An In atom (bonded to 5 O; 3.48 Å from the defect) at an O vacancy (charge 0; the missing O was bonded to 1 In and 2 Ga; nearest metals In at 1.5 Å, Ga at 1.6 Å, Ga at 2.4 Å, Zn at 2.7 Å and In at 3.4 Å) in amorphous phase of In-Ga-Zn-O with 3:1:1 cation stoichiometry was studied in r2SCAN (remark: not checked against measurements; a learned potential made the glass; with the core hole its sign may differ), where its initial-state In 1s binding-energy shift (relative to its element's mean in the defect-free film) equals 0.41 eV and its initial-state In 1s binding-energy shift (relative to the same atom without the defect) equals -0.04 eV.
An In atom (bonded to 6 O; 3.96 Å from the defect) at an O vacancy with one H 3.9 Å away (charge -1; as H on metal; the missing O was bonded to 1 In and 2 Ga; the metals nearest to the vacant site are In at 1.4 Å, Ga at 1.7 Å, Zn at 2.2 Å, Ga at 2.8 Å and Zn at 3.6 Å) in amorphous phase of In-Ga-Zn-O with 1:2:1 cation stoichiometry was studied in r2SCAN (remark: not checked against measurements; a learned potential made the glass; metals trap two of the electrons, and in HSE06 such forms are almost never as stable as charge +1; without the cell's charged background, about 0.2 eV higher per unit of positive charge; with the core hole its sign may differ), where its initial-state In 1s binding-energy shift (relative to its element's mean in the defect-free film) equals 0.38 eV and its initial-state In 1s binding-energy shift (relative to the same atom without the defect) equals 0.11 eV.
Within r2SCAN, an In atom (bonded to 4 O and 1 H; to 4 O without the defect; 1.90 Å from the defect) at interstitial H (charge -1; as H on metal; nearest metals Zn at 1.7 Å, In at 1.9 Å, In at 2.8 Å, Zn at 2.8 Å and Zn at 2.9 Å) in amorphous In-Zn oxide (In:Zn = 1:5) (remark: not checked against measurements; a learned potential made the glass; usually not the lowest form at this charge; without the cell's charged background, about 0.2 eV higher per unit of positive charge; with the core hole its sign may differ) is found to have an initial-state In 1s binding-energy shift (relative to its element's mean in the defect-free film) of -0.02 eV and an initial-state In 1s binding-energy shift (relative to the same atom without the defect) of -0.35 eV.
An In atom (bonded to 5 O; 3.44 Å from the defect) at interstitial H (charge -1; as H on metal; nearest metals Zn at 1.7 Å, In at 2.0 Å, Zn at 2.5 Å, Zn at 3.2 Å and In at 3.3 Å) in amorphous indium-zinc oxide (5:1 In:Zn) was studied in r2SCAN (remark: not checked against measurements; a learned potential made the glass; usually not the lowest form at this charge; without the cell's charged background, about 0.2 eV higher per unit of positive charge; with the core hole its sign may differ), where its initial-state In 1s binding-energy shift (relative to its element's mean in the defect-free film) equals -0.16 eV and its initial-state In 1s binding-energy shift (relative to the same atom without the defect) equals 0.08 eV.
Within r2SCAN, an In atom (bonded to 5 O; to 6 O without the defect; 2.83 Å from the defect) at interstitial H (charge -1; as H on metal; nearest metals In at 2.0 Å, In at 2.1 Å, In at 2.4 Å, In at 2.8 Å and In at 3.3 Å) in amorphous form of In2O3 (remark: not checked against measurements; a learned potential made the glass; usually not the lowest form at this charge; without the cell's charged background, about 0.2 eV higher per unit of positive charge; with the core hole its sign may differ) is found to have an initial-state In 1s binding-energy shift (relative to its element's mean in the defect-free film) of 0.10 eV and an initial-state In 1s binding-energy shift (relative to the same atom without the defect) of -0.03 eV.
Within r2SCAN, an In atom (with a share of the trapped electrons; neighbours O at 2.08, 2.10 and 2.12 Å; nearest metal Zn at 2.56 Å; 5.11 Å from the defect) at interstitial H (charge -1; as a hydroxyl; nearest metals Zn at 2.6 Å, Zn at 2.7 Å, In at 2.7 Å, Ga at 3.0 Å and Zn at 3.2 Å) in amorphous phase of In-Ga-Zn-O with 2:1:2 cation stoichiometry (remark: not checked against measurements; a learned potential made the glass; it may ionize in a larger cell; metals trap two of the electrons, and in HSE06 such forms are almost never as stable as charge +1; includes a lasting rearrangement of the glass; without the cell's charged background, about 0.2 eV higher per unit of positive charge; with the core hole its sign may differ) is found to have an initial-state In 1s binding-energy shift (relative to its element's mean in the defect-free film) of -0.13 eV and an initial-state In 1s binding-energy shift (relative to the same atom without the defect) of 0.42 eV.
Within r2SCAN, an In atom (bonded to 7 O; 3.80 Å from the defect) at an O vacancy holding one H (charge -1; as H on metal; the missing O was bonded to 1 In and 2 Ga; nearest metals Ga at 1.7 Å, Ga at 1.9 Å, In at 1.9 Å, In at 3.2 Å and In at 3.3 Å) in amorphous indium-gallium oxide (2:1 In:Ga) (remark: not checked against measurements; a learned potential made the glass; it may ionize in a larger cell; metals trap two of the electrons, and in HSE06 such forms are almost never as stable as charge +1; without the cell's charged background, about 0.2 eV higher per unit of positive charge; with the core hole its sign may differ) is found to have an initial-state In 1s binding-energy shift (relative to its element's mean in the defect-free film) of -0.11 eV and an initial-state In 1s binding-energy shift (relative to the same atom without the defect) of -0.04 eV.
Within r2SCAN, an In atom (bonded to 6 O; 3.68 Å from the defect) at interstitial H (charge -1; as H on metal; nearest metals In at 1.7 Å, In at 2.0 Å, In at 3.1 Å, In at 3.5 Å and Ga at 3.7 Å) in amorphous phase of In-Ga-Zn-O with 10:1:1 cation stoichiometry (remark: not checked against measurements; a learned potential made the glass; usually not the lowest form at this charge; without the cell's charged background, about 0.2 eV higher per unit of positive charge; with the core hole its sign may differ) is found to have an initial-state In 1s binding-energy shift (relative to its element's mean in the defect-free film) of -0.33 eV and an initial-state In 1s binding-energy shift (relative to the same atom without the defect) of -0.02 eV.